We ran DD-PBE0 on HSE06 geometries on the Ru_{Zr} defect in baddeleyite (zirconia) (charge +1, spin 3/2, about C1 symmetry, nucleus: Zr with 7 O at 2.05 to 2.33 Å, 3.37 Å from the atom with the most spin) (remark: not checked against measurements) and found that its ⁹¹Zr quadrupole coupling constant C_Q is -29.8 MHz.